Computed values

At the optB88-vdW//rev-vdW-DF2 level, the surface reaction MoO(NH2)Cl2(ads) + H(ads) → MoO(NH2)Cl(ads) + HCl(ads) on Mo/N-terminated β-Mo2N(001) (remark: the same calculation in rev-vdW-DF2 missed its lab check; the program warned about an electronic state; only an estimate, as no saddle converged) shows an activation energy relative to the separately adsorbed reactants of 2.57 eV.